mBEEF predicts that A15 Nb$_{3}$Te has a computed VBM–CBM gap of 0.00 eV. As measured, Nb3Te (Pm-3n) has a band gap of 0 eV (A15, a metal, no gap).

r2SCAN predicts that a neutral phosphorus vacancy (4-fold site) in Pt$_{7}$ScCa$_{2}$P$_{3}$ (I$\bar{4}$m2) (26-atom cell, from the pure elements) has a defect formation enthalpy ΔH$_{f}$ of 3.46 eV.

TASK gives a neutral indium vacancy in InPdGd (P31m) (27-atom cell) a D(E) averaged from about 0.4 eV below to about 0.4 eV above E$_{F}$ of 0.500 states/eV per atom, a spin polarization P close to the Fermi level of 1.44 %, a net spin magnetic moment per cell of 68.19 μ_B and a largest on-site spin moment of 6.923 μ_B.

HSE06 predicts that a (0 1 0)-oriented surface of In$_{5}$NP$_{3}$As (Cm) (8.1 Å film) has a computed min. direct gap of 1.708 eV.

HSE06 gives a (1 0 0)-oriented surface of Sn$_{2}$GeSiO$_{8}$ (Imm2) (9.7 Å film) a mean NN distance of 1.820 Å, a distance between the top and bottom atomic planes of the slab of 9.135 Å and a minimum atomic pair distance r$_{min}$ of 1.623 Å.

PBEsol gives a neutral scandium vacancy in GaInSc$_{2}$N$_{4}$ (Pmmm) (32-atom cell, from the pure elements) (remark: doubtful) a defect formation enthalpy ΔH$_{f}$ of 9.29 eV.

r²SCAN+SOC predicts that lutetium substituting for palladium in Pd$_{2}$Ti (I4/mmm) (1 in 18) has a D(E) averaged from about 0.4 eV below to about 0.4 eV above E$_{F}$ of 0.534 states/eV per atom.

vdW-DF-C09 gives neutral interstitial aluminum in AlScLa$_{2}$O$_{6}$ (R3) (30-atom cell) a computed widest band gap in the vicinity of the Fermi level of 1.650 eV and a computed E$_{gap}$ (HOMO-LUMO) of 0.000 eV.

HSE06 gives gallium substituting for germanium (site 12 of 13) in SnGe$_{13}$ (P1) (1 in 26) (remark: doubtful: it includes the strain energy of another functional's geometry) an energy of substitution of 0.27 eV.

r²SCAN-L gives lead substituting for titanium in Ti$_{2}$Te (I4/mmm) (1 in 18) a D(E) averaged from about 0.4 eV below to about 0.4 eV above E$_{F}$ of 0.952 states/eV per atom.

rev-vdW-DF2 predicts that zinc substituting for ruthenium in WC-type RuB (5.56% Zn) has a D(E) averaged from about 0.4 eV below to about 0.4 eV above E$_{F}$ of 0.334 states/eV per atom.

vdW-DF3-opt1 predicts that Cs<sub>4</sub>ZnAs<sub>2</sub> (R-3m) has an orientationally averaged effective hole mass (harmonic average) of 1.190 m₀.

r²SCAN+SOC predicts that silver substituting for niobium (5-fold site) in Nb$_{4}$BaO$_{6}$ (P4/mmm) (1 in 16) has an energy of substitution of 4.03 eV.

r2SCAN predicts that chlorine substituting for fluorine (4-fold site) in NbNaRb$_{2}$OF$_{5}$ (I4mm) (1 in 20) (remark: doubtful: the average over energy may be far from the value at the Fermi level itself, and can even change the other way) has a D(E) averaged from about 0.4 eV below to about 0.4 eV above E$_{F}$ of 0.280 states/eV per atom.

r²SCAN+D3(BJ) predicts that SnZrHf$_{2}$S$_{8}$ (C2/m) has an atomic volume of 22.7 Å³/atom.

r²SCAN+rVV10 predicts that magnesium substituting for silver in AgC$_{2}$N$_{3}$ (Pnma) (1 in 8) (remark: doubtful: it relaxed to a cell whose proportions differ from the given one's by over 8%) has an energy of substitution of -2.01 eV.

HSE06 gives Sr4SbAsBr2 (I-4m2) a Debye temperature Θ$_{D}$ from the average sound velocity of 203.0 K.

r2SCAN gives the (100) surface of UCuPO (P4/nmm) (7.4 Å film) a D(E) averaged from about 0.2 eV below to about 0.2 eV above E$_{F}$ of 0.295 states/eV per atom, a spin polarization P close to the Fermi level of 80.16 % and a largest on-site spin moment of 2.109 μ_B.

LDA predicts that lutetium substituting for platinum in fluorite-type Al$_{2}$Pt (Fm$\bar{3}$m) (1 in 16) (remark: doubtful: it includes the strain energy of another functional's geometry) has an energy of substitution of 3.33 eV.

r²SCAN+SOC predicts that germanium substituting for gallium in GaHf$_{5}$Sb$_{3}$ (P6$_{3}$/mcm) (1 in 4) has a D(E) averaged from about 0.4 eV below to about 0.4 eV above E$_{F}$ of 0.366 states/eV per atom.

HISS predicts that BaAlSiF (P4/nmm) has a computed VBM–CBM gap of 0.00 eV.

PBEsol gives a (11$\bar{2}$0)-oriented surface of Cd$_{3}$Mg$_{2}$S$_{4}$Se (R3m) (6.2 Å film) a surface energy γ of 0.51 J m-2.

r2SCAN predicts that aluminum substituting for silicon (site 2 of 3) in GeSi$_{7}$ (I$\bar{4}$2m) (1 in 28) has an energy of substitution of 0.93 eV.

r2SCAN predicts that NbCrMo4 (P2/m) has an atomic volume of 15.3 Å³/atom.

HSE06 predicts that Pd$_{9}$Te$_{16}$N$_{2}$ (P1) (middle pair) has a D(E) averaged from about 0.4 eV below to about 0.4 eV above E$_{F}$ of 0.313 states/eV per atom.

r²SCAN+SOC predicts that Ta5Nb3N12 (Pm) (remark: doubtful: it includes the strain energy of another functional's geometry) has an energy of mixing ΔE$_{mix}$ (reference states: Ta$_{2}$N$_{3}$ and Nb$_{2}$N$_{3}$, both in space group Pnma) of -7.696 meV atom⁻¹.

optB88-vdW gives rhenium substituting for manganese in PtMn$_{3}$ (Pm$\bar{3}$m) (1 in 24) (remark: doubtful) a D(E) averaged from about 0.4 eV below to about 0.4 eV above E$_{F}$ of 1.382 states/eV per atom, a spin polarization P close to the Fermi level of 11.52 % and a largest on-site spin moment of 1.072 μ_B.

r²SCAN+SOC gives a neutral gold vacancy in AuPt$_{3}$Sr$_{2}$Si$_{4}$ (P$\bar{4}$m2) (40-atom cell, from the pure elements) (remark: doubtful: it includes the strain energy of another functional's geometry) a defect formation enthalpy ΔH$_{f}$ of 1.11 eV.

r2SCAN predicts that a (10$\bar{1}$0) thin film of InRuSc (about 11 Å thick (on the ordered crystal's own axes), with Si for the outermost In) has a D(E) averaged from about 0.2 eV below to about 0.2 eV above E$_{F}$ of 0.629 states/eV per atom.

AM05 gives a (1 1 0)-oriented surface of InRuSc$_{2}$ (P4/mmm) (6.9 Å film) a D(E) averaged from about 0.2 eV below to about 0.2 eV above E$_{F}$ of 0.916 states/eV per atom.

LDA predicts that chromium substituting for tin in SnCdAg$_{2}$SSe$_{3}$ (Cm) (1 in 4) has a net spin magnetic moment per cell of 0.000 μ_B and a largest on-site spin moment of 0.000 μ_B.

r2SCAN predicts that Ba3IrO7 (P4/mbm) has an E$_{form}$ of -1.96 eV per atom.